| compound | symmetry | theory | imaginary part of the interband dielectric function averaged over 800–2500 nm | average C_abs/V of a small sphere in water (λ = 700–1350 nm) [μm² per μm³] | average C_abs/V of a small sphere in water (λ = 400–700 nm) [μm² per μm³] |
|---|---|---|---|---|---|
| Nb2Ni5 | Ibam | DFT-r2SCAN | 51.2 | 3.1 | 9.0 |
| Ti2SiC MAX phase | - | DFT-r2SCAN | 21.2 | 6.5 | 12.3 |
| Ba4Sn2Bi5 | I4/mmm | DFT-r2SCAN | 14.7 | 2.0 | 35.8 |
| C1 N3 Zr4 | R-3m, no. 166 | DFT-r2SCAN | 15.8 | 1.47 | 46.2 |
| TaNb2VTe8 | R3m | DFT-r2SCAN | 7.0 | 3.5 | 7.4 |
| B6 Nb2 Ti3 | Cmmm, no. 65 | DFT-r2SCAN | 23.9 | 5.8 | 11.7 |
| ScIr3B2 | P6/mmm | DFT-r2SCAN | 13.6 | 3.7 | 10.4 |
| D022-TiGa3 | - | DFT-r2SCAN | 16.5 | 4.5 | 7.4 |
| V2AlC MAX phase | P63/mmc | DFT-r2SCAN | 23.4 | 6.5 | 11.1 |
| Sb1 Sc3 Se2 | C2/c, no. 15 | DFT-r2SCAN | 6.0 | 17.6 | 15.3 |
| Hf1 Pd1 | Cmcm, no. 63 | DFT-r2SCAN | 43.5 | 4.7 | 19.2 |
| Bi4 Cu1 La2 | P-4m2, no. 115 | DFT-r2SCAN | 19.8 | 8.1 | 15.4 |
| Fe1 Ge2 Zr2 | C2/m, no. 12 | DFT-r2SCAN | 32.2 | 5.1 | 13.8 |
| Ca2NiPd2 | Immm | DFT-r2SCAN | 28.2 | 6.4 | 19.7 |
| La3RhPd | P21/c | DFT-r2SCAN | 42.4 | 5.7 | 18.0 |
| Sc3P2Te | P63/mmc | DFT-r2SCAN | 11.6 | 7.3 | 11.9 |
| CaCu5-type LaNi5 | P6/mmm | DFT-r2SCAN | 43.5 | 4.0 | 15.7 |
| Nb4 O6 Sr1 | P4/mmm, no. 123 | DFT-r2SCAN | 16.4 | 8.5 | 22.2 |
| Co1 Fe1 Ho1 | Imma, no. 74 | DFT-r2SCAN | 36.7 | 3.81 | 14.3 |
| Fe5 Pt1 | Cmmm, no. 65 | DFT-r2SCAN | 31.1 | 4.9 | 16.3 |
| Ge6 Ni1 Y2 | Amm2, no. 38 | DFT-r2SCAN | 39.1 | 4.1 | 13.2 |
| CaMgPd | Pnma | DFT-r2SCAN | 38.4 | 4.6 | 31.5 |
| Ni1 P1 Zr2 | P21/m, no. 11 | DFT-r2SCAN | 33.0 | 6.6 | 13.9 |
| barium monogermanide | Cmcm, no. 63 | DFT-r2SCAN | 11.4 | 5.0 | 11.3 |